DFT results

When monoclinic Bi1 Fe1 O3 [C2/m] is calculated with r2SCAN+U shifted to the HSE06 gap, the onset of direct absorption at 1 per μm is 3.53 eV, the computed onset above band gap is 0.21 eV, the onset of direct absorption at 10 per μm is 3.72 eV, the direct absorption at 589 nm is 0.00 per μm and the efficiency of an ideal solar cell 0.5 μm thick by direct absorption is 1.2 %.
When orthorhombic C1 Cs1 N1 S1 [Pnma] is calculated with r2SCAN+rVV10 shifted to the HSE06 gap, the onset of direct absorption at 1 per μm is 5.45 eV, the computed onset above band gap is 0.00 eV, the onset of direct absorption at 10 per μm is 5.50 eV, the direct absorption at 589 nm is 0.00 per μm and the efficiency of an ideal solar cell 0.5 μm thick by direct absorption is 0.0 %.
When orthorhombic F5 Li2 Tl1 [Cmcm] is calculated with r2SCAN shifted to the HSE06 gap, the onset of direct absorption at 1 per μm is 5.39 eV, the computed onset above band gap is 0.56 eV, the onset of direct absorption at 10 per μm is 5.78 eV, the direct absorption at 589 nm is 0.00 per μm and the efficiency of an ideal solar cell 0.5 μm thick by direct absorption is 0.0 %.
We ran r2SCAN+rVV10 shifted to the HSE06 gap on rhombohedral H1 I2 Tm1 [R3m] (remark: 4f levels left out) and found that its onset of direct absorption at 1 per μm is 4.10 eV, its computed onset above band gap is 0.41 eV, its onset of direct absorption at 10 per μm is 4.15 eV, its direct absorption at 589 nm is 0.00 per μm and its efficiency of an ideal solar cell 0.5 μm thick by direct absorption is 0.0 %.
When monoclinic Br2 Co1 F1 Rb1 [P2$_1$/m] is calculated with r2SCAN+U+rVV10 shifted to the HSE06 gap, the onset of direct absorption at 1 per μm is 4.33 eV, the computed onset above band gap is 0.23 eV, the onset of direct absorption at 10 per μm is 4.91 eV, the direct absorption at 589 nm is 0.00 per μm and the efficiency of an ideal solar cell 0.5 μm thick by direct absorption is 0.0 %.
When K2Te4O9 [P21/c] is calculated with r2SCAN shifted to the HSE06 gap, the onset of direct absorption at 1 per μm is 4.43 eV, the computed onset above band gap is 0.23 eV, the onset of direct absorption at 10 per μm is 4.75 eV, the direct absorption at 589 nm is 0.00 per μm and the efficiency of an ideal solar cell 0.5 μm thick by direct absorption is 0.0 %.
We ran r2SCAN shifted to the HSE06 gap on Tl3Y(BO3)2 [P-3m1] and found that its onset of direct absorption at 1 per μm is 3.54 eV, its computed onset above band gap is 0.09 eV, its onset of direct absorption at 10 per μm is 3.56 eV, its direct absorption at 589 nm is 0.00 per μm and its efficiency of an ideal solar cell 0.5 μm thick by direct absorption is 1.1 %.
When monoclinic Br3 Cs2 Cu1 [C2/c] is calculated with r2SCAN+rVV10 shifted to the HSE06 gap, the onset of direct absorption at 1 per μm is 4.08 eV, the computed onset above band gap is 0.08 eV, the onset of direct absorption at 10 per μm is 5.42 eV, the direct absorption at 589 nm is 0.00 per μm and the efficiency of an ideal solar cell 0.5 μm thick by direct absorption is 0.0 %.
When trigonal Hf1 O6 Pt2 [P-31m] is calculated with r2SCAN shifted to the HSE06 gap, the onset of direct absorption at 1 per μm is 3.46 eV, the computed onset above band gap is 0.17 eV, the onset of direct absorption at 10 per μm is 3.63 eV, the direct absorption at 589 nm is 0.00 per μm and the efficiency of an ideal solar cell 0.5 μm thick by direct absorption is 1.4 %.
When tetragonal Ca1 F8 Li2 U1 [I-4] is calculated with r2SCAN+U shifted to the HSE06 gap, the onset of direct absorption at 1 per μm is 4.83 eV, the computed onset above band gap is 1.39 eV, the onset of direct absorption at 10 per μm is 7.06 eV, the direct absorption at 589 nm is 0.00 per μm and the efficiency of an ideal solar cell 0.5 μm thick by direct absorption is 0.1 %.
We ran r2SCAN+rVV10 shifted to the HSE06 gap on monoclinic C$_{12}$H$_{17}$IO$_3$ [P2$_1$] and found that its onset of direct absorption at 1 per μm is 4.75 eV, its computed onset above band gap is 0.16 eV, its onset of direct absorption at 10 per μm is 5.51 eV, its direct absorption at 589 nm is 0.00 per μm and its efficiency of an ideal solar cell 0.5 μm thick by direct absorption is 0.0 %.
When C7H5BrClNO2 [P1] is calculated with r2SCAN+rVV10 shifted to the HSE06 gap, the onset of direct absorption at 1 per μm is 4.40 eV, the computed onset above band gap is 0.00 eV, the onset of direct absorption at 10 per μm is 4.48 eV, the direct absorption at 589 nm is 0.00 per μm and the efficiency of an ideal solar cell 0.5 μm thick by direct absorption is 0.0 %.
We ran r2SCAN+rVV10 shifted to the HSE06 gap on Cs2PtCl3F [Amm2] and found that its onset of direct absorption at 1 per μm is 5.53 eV, its computed onset above band gap is 1.81 eV, its onset of direct absorption at 10 per μm is 5.68 eV, its direct absorption at 589 nm is 0.00 per μm and its efficiency of an ideal solar cell 0.5 μm thick by direct absorption is 0.0 %.
When La3YSe6 [R-3] is calculated with r2SCAN+rVV10 shifted to the HSE06 gap, the onset of direct absorption at 1 per μm is 3.27 eV, the computed onset above band gap is 0.07 eV, the onset of direct absorption at 10 per μm is 3.46 eV, the direct absorption at 589 nm is 0.00 per μm and the efficiency of an ideal solar cell 0.5 μm thick by direct absorption is 2.4 %.
When orthorhombic C$_5$H$_4$Cl$_2$N$_2$O [Pna2$_1$] is calculated with r2SCAN+rVV10 shifted to the HSE06 gap, the onset of direct absorption at 1 per μm is 5.03 eV, the computed onset above band gap is 0.05 eV, the onset of direct absorption at 10 per μm is 5.10 eV, the direct absorption at 589 nm is 0.00 per μm and the efficiency of an ideal solar cell 0.5 μm thick by direct absorption is 0.0 %.
When tetragonal C$_{10}$H$_{16}$N$_8$O$_3$ [I4$_1$] is calculated with r2SCAN+rVV10 shifted to the HSE06 gap, the onset of direct absorption at 1 per μm is 4.22 eV, the computed onset above band gap is 0.06 eV, the onset of direct absorption at 10 per μm is 4.22 eV, the direct absorption at 589 nm is 0.00 per μm and the efficiency of an ideal solar cell 0.5 μm thick by direct absorption is 0.0 %.